the proton dissociation step [Mn(C2H7NO)(H2O)4]^2+ <=> [Mn(C2H7NO)(OH)(H2O)3]^+ + H^+ in water (ligand, in any protonation state: ethanolamine) was studied in ωB97M-V/SMD//B3LYP-D4 with no outer waters and a literature proton hydration energy (remark: this method missed its lab check; the method's mean absolute error on like measurements is 4.1 log units), where its dissociation constant (pKa, 25 °C) equals 9.4 and its standard Gibbs free energy change for the reaction at 25 °C equals 53.5 kJ mol⁻¹.
Within r²SCAN-D4/SMD//B3LYP-D4 with no outer waters and a literature proton hydration energy, the loss of H⁺ from [TeO(H3SiO4)(OH)4]⁻ to give [TeO2(H3SiO4)(OH)3]²⁻ in aqueous solution (ligand, in any protonation state: silicate) (remark: the same calculation in ωB97M-V/SMD missed its lab check; the method's mean absolute error on like measurements is 4.0 log units) is found to have a dissociation constant (pKa, 25 °C) of 14.4.
the reaction [Ag(C3H2O4)(H2O)2]⁻(aq) ⇌ [Ag(C3H2O4)(OH)]²⁻(aq) + H2O + H⁺(aq) (ligand, in any protonation state: malonate) was studied in ωB97M-V/SMD//B3LYP-D4 with no outer waters and a literature proton hydration energy (remark: this method missed its lab check; the method's mean absolute error on like measurements is 4.1 log units), where its dissociation constant (pKa, 25 °C) equals 11.3 and its standard Gibbs free energy change for the reaction at 25 °C equals 64.3 kJ mol⁻¹.
the aqueous-phase deprotonation step [B(H2PO4)(OH)2(H2O)] → [B(HPO4)(OH)2]⁻ + H2O + H⁺ (ligand, in any protonation state: phosphate) was studied in PBE0-D3(BJ)/SMD//B3LYP-D4 with 12 explicit outer waters (remark: the same calculation in ωB97M-V/SMD missed its lab check; the method's mean absolute error on like measurements is 2.2 log units), where its dissociation constant (pKa, 25 °C) equals -1.1.